First-principles data

Q: What does r²SCAN+SOC give for the (100) surface of calcium zinc gallium silicide (CaZn₂GaSi) (I-4m2) (6.0 Å film) (remark: doubtful)?
A: The density of states within about 0.2 eV of the Fermi level is 0.374 states/eV per atom.

Task: estimate the LDA result for the (100) surface of Pd₂PtSn₂ intermetallic (Cmc2₁) (6.5 Å film) (remark: doubtful).
Answer: density of states within about 0.2 eV of the Fermi level 0.403 states/eV per atom